With r2SCAN, we obtain for a (0001) surface slab of Ru3Ta (thickness ≈ 9 Å, Co substituted for the outermost Ru) a net spin moment of 0.59 μB/atom.

With r2SCAN, we obtain for the (110) facet of NpTe (Fm-3m) (8.6-Å-thick slab) (remark: doubtful) a net spin moment of 2.29 μB/atom.

With PBEsol, we obtain for WCo2Ni (I-4m2) a net spin moment of 0.25 μB/atom.

With rVV10, we obtain for a 2D sheet of GeTiTe3 (R-3) (thickness 1 layer) a net spin moment of 0.07 μB/atom.

Calculations on the (100) facet of RuRb2Cl5Br (I4mm) (10.6-Å-thick slab) with WC yield a net spin moment of 0.22 μB/atom.

With r2SCAN+rVV10, we obtain for a 2D sheet of Ga2Mn2Se5 (P-3m1) (thickness 1 layer) (remark: not the ground state) a net spin moment of 1.11 μB/atom.

With HSE06, we obtain for GaInFeSe4 (I-4) a net spin moment of 0.57 μB/atom.

Calculations on a (100) surface slab of RuCr4 (~10 Å slab cut parallel to {210} of the cubic parent structure, with Mn occupying the outermost Cr sites) with r2SCAN (remark: doubtful) yield a net spin moment of 0.16 μB/atom.

With HSE06+D3, we obtain for a 2D sheet of VMg2I6 (P-31m) (thickness 1 layer) a net spin moment of 0.33 μB/atom.

Calculations on the (110) facet of MnW2Ti (F-43m) (8.6-Å-thick slab) with PBEsol yield a net spin moment of 0.23 μB/atom.

With r2SCAN+rVV10, we obtain for the (10-10) facet of Ga4NiCo2Ir (R-3m) (4.7-Å-thick slab) a net spin moment of 0.40 μB/atom.

With PBEsol, we obtain for Ir2Mn3CrTi6 (Amm2) a net spin moment of 0.13 μB/atom.